When Sc3PtCu2Al3 (P-62m) is calculated with r2SCAN, the ΔHf is -0.72 eV atom⁻¹.